Calculated properties

Q: What does PBEsol give for hexagonal BaZnCO3F2 [P63/m] ((10-10) biaxial strain, ε = +1.5%)?
A: The average electron effective mass is 0.53 m0.